With r2SCAN, we obtain for Cu3LiS8 [P-4, #81] a plasmonic figure of merit −ε′/ε″ at 633 nm of 0.06, a reflectance R at λ = 633 nm of 33 %, a daylight transmittance at a film thickness of 10 nm of 76 %, a ΔR between polarizations at 633 nm of 32 points, an imaginary part of the interband dielectric function averaged over 800–2500 nm of 15.9 and a ⟨σ_abs⟩/V over the 700–1350 nm band for a small sphere in H₂O of 8.3 μm² per μm³.